SiCl4 adsorbed on Si-terminated TaSi2(10-12) precovered with 15.7 F per nm², in-plane cell area 1.53 nm² / rev-vdW-DF2 (remark: the surface itself rearranges; the layer rearranges into a lower form than its reference; the layer has a lower arrangement that the search missed; the search may have missed a lower arrangement of the layer; may include a further rebuilding of the surface) / maximum Cl–Si bond distance in the adsorbate: 2.04 Å